Computed values

| Crystal | Case | Theory | Remark | Intrinsic-atomic-orbital (IAO) charge of O (ground state) [e] |
|---|---|---|---|---|
| SiO2-on-silicon system with (110) substrate orientation | O atom (bonded to 2 Si at 1.63 to 1.67 Å with an angle of 127°; 3.3 Å from the defect's centre; 0.9 Å into the amorphous SiO2 from the interface) at a Si dangling bond (backed by three Si, a centre of the Pb family) (charge 0; spin moment 1 μB; 0.9 Å into the Si from the interface) in a stack | HSE06 hybrid DFT | one small model of the interface | -0.90 |